With Boltzmann equation in PET-MAD, on a structure that the potential relaxed and DFT didn't, we obtain for Sr2AlVO6 (space group Fm-3m) (temperature: 300, grain: 20) a direction-averaged κL for 20 nm grains at 300 K from the phonon BTE with an MLIP of 5.22 W m⁻¹ K⁻¹. Calculations on (NO)(PF6) (space group P1) (element: O, hole: whole) with r²SCAN, with a whole hole yield a first inflection point of the O K-edge with a full core hole of 535.1 eV, a position of the first O K-edge XANES peak (full core hole) of 535.4 eV, a X-ray absorption cross section at the first maximum of the oxygen K edge in the full-core-hole approximation of 7.645 Mb and an O K-edge XANES main peak position with a full core hole of 535.4 eV. Calculations on Bi2Sb2TeSe5S2 (space group Cm) with HSE06 yield a theoretical direct band gap of 1.21 eV. Measurements on AlP (F-43m) find a formation enthalpy of -166.5 kJ/mol (single crystal, 298 K). Calculations on AlP (space group P4_2/mnm) (compare: structure) with LDA yield a volume V calculated within the local density approximation (LDA) of 21.00 Å^3/atom and a LDA formation energy of -0.529 eV/atom. Calculations on Sr3LaCu2Al2O10 (space group P2_1) (wavelength: 555, thickness: 200) with r²SCAN, for the best-conducting or the mean polarisation yield a ħω at interband Im ε = 1 (best-conducting or mean polarization) of 0.55 eV. With r²SCAN, we obtain for the (0001) face of Al6WO12 (space group R-3) a surface energy per unit area of 1.08 J m-2. Calculations on LaNi2CuZn2 (space group Cmmm) with PBEsol yield a mean atomic volume of 15.3 Å^3/atom. Calculations on the (102) surface of Cu2ZnGeTe4 (space group I-42m) with r²SCAN yield a surface energy per unit area of 0.39 J m-2. With r²SCAN, we obtain for V3C2P (space group P6_3/mmc) an rms electron velocity at the Fermi level of 3.40 10⁵ m/s, a plasma frequency ωp along a of 4.33 eV, an ωp,b of 4.33 eV and a plasma frequency for light polarized along c of 4.75 eV. With r²SCAN+rVV10, we obtain for CaIr3PtSn3Sb9 (space group R3) a magnetization M of 0.00 Bohr magnetons per atom. With r²SCAN, we obtain for Ag2ZnSiTe4 (space group I-42m) a theoretical density of 5.68 g/cc, a formation energy ΔEcp relative to the most competing phases of 26 meV per atom and a cohesive energy per atom of 2.82 eV/atom. Calculations on Na11AgAl4F24 (space group R3) with r²SCAN yield an optical permittivity ε_opt of 1.89, a frequency of the lowest Γ-point optical mode of 37 cm⁻¹, a wavenumber of the highest vibrational mode at the Brillouin zone center with TO–LO splitting of 674 cm⁻¹ and an average polar-mode frequency ⟨ω⟩ of 70 cm⁻¹. Calculations on the (10-10) face of KAgMo6S6 (space group P-6) with r²SCAN yield a surface energy per unit area of 0.19 J m-2. With r²SCAN, we obtain for the (30-1) face of ScZr4Os5 (space group C2/m) a work function of 4.34 eV. Calculations on Ta3Bi13H4 (space group Pmma) with r²SCAN yield a theoretical electronic band gap of 0.00 eV. Calculations on Ag2CdSiTe4 (space group I-42m) (temperature: 300, bands: hse06, carriers: holes, doping: 19) with strained cells' stresses (r²SCAN+rVV10) yield a longitudinal modulus M passed to AMSET of 66 GPa. Calculations on MgBe5N4 (space group R3m) with GW (G0W0 from r²SCAN) yield a theoretical electronic band gap of 4.38 eV. With r²SCAN, we obtain for MgMnV(BO3)2 (space group Pnn2) a magnetization M of 0.18 Bohr magnetons per atom. Calculations on Zr4Mo3Re3Tc2 (space group P-6m2) (spin-orbit: if heavy) with the Boltzmann equation for a metal (on r²SCAN's electron-phonon coupling, with PBEsol's spin-orbit correction) yield a phonon-limited electrical resistivity at 300 K of 107.07 μΩ cm, a ρph(300 K) along the best-conducting direction (r2SCAN, SOC-corrected where applicable) of 99.89 μΩ cm, a resistivity along the most resistive direction divided by that along the least resistive (r²SCAN, any spin-orbit correction included) of 1.11, a 300 K mean free path of conduction electrons of 1.7 nm, a τ_Drude (300 K, r2SCAN, SOC-corrected where applicable) of 5.1 fs and a r2SCAN square-wire resistivity ρ (w = 8 nm, T = 300 K, any SOC correction included) of 115.4 μΩ cm. Calculations on K2Cu3S2Br (space group R-3m) with r²SCAN+rVV10 yield an enthalpy of formation of -0.91 eV/atom. Calculations on Ir2HfGa (space group I4/mmm) with PBEsol yield a bulk modulus B of 239 GPa. With r²SCAN, we obtain for BiAlSe2 (space group R-3m) a bulk modulus B of 64 GPa. Calculations on Nb3TeBr4Cl3 (space group P3m1) with r²SCAN+rVV10 yield a theoretical electronic band gap of 0.92 eV. Calculations on Ta3AlC2 (space group R3m) with r²SCAN with spin-orbit coupling yield an average band spin splitting at the Fermi energy calculated with r2SCAN of 23 meV.